{"compound": "YIrAl", "space_group": "Pbcm, No. 57", "method": "r2SCAN meta-GGA", "Ir–Al nearest-neighbor distance [Å]": 2.53, "Y–Ir nearest-neighbor distance [Å]": 2.87}
{"compound": "Mn2Pd5Pt", "space_group": "Pbam, No. 55", "method": "r2SCAN meta-GGA", "Mn–Pd nearest-neighbor distance [Å]": 2.75, "Mn–Pt nearest-neighbor distance [Å]": 2.75, "Pd–Pt nearest-neighbor distance [Å]": 2.76}
{"compound": "Mg2TaNb3N6", "space_group": "C2/m", "method": "r2SCAN meta-GGA", "Mg–N nearest-neighbor distance [Å]": 2.12, "Ta–N nearest-neighbor distance [Å]": 2.12, "Nb–N nearest-neighbor distance [Å]": 2.15}
{"compound": "Pt(SO4)2", "space_group": "P21/c, No. 14", "method": "r²SCAN+rVV10", "S–O nearest-neighbor distance [Å]": 1.41, "Pt–O nearest-neighbor distance [Å]": 1.96}
{"compound": "C2H10CeCl3O3", "space_group": "P-1, No. 2", "method": "r²SCAN+rVV10", "H–O nearest-neighbor distance [Å]": 0.98, "H–C nearest-neighbor distance [Å]": 1.09, "H–Cl nearest-neighbor distance [Å]": 2.14, "Ce–O nearest-neighbor distance [Å]": 2.46}
{"compound": "BaPd4O8", "space_group": "R-3m, No. 166", "method": "r2SCAN meta-GGA", "Pd–O nearest-neighbor distance [Å]": 2.02, "Ba–O nearest-neighbor distance [Å]": 2.71}
{"compound": "RaY2PdO5", "space_group": "P4/mbm", "method": "r2SCAN meta-GGA", "Pd–O nearest-neighbor distance [Å]": 2.01, "Y–O nearest-neighbor distance [Å]": 2.24, "Ra–O nearest-neighbor distance [Å]": 2.95}
{"compound": "YPdAs2", "space_group": "P4/nmm, No. 129", "method": "r2SCAN meta-GGA", "Pd–As nearest-neighbor distance [Å]": 2.56, "closest As–As contact distance [Å]": 2.85, "Y–As nearest-neighbor distance [Å]": 3.02}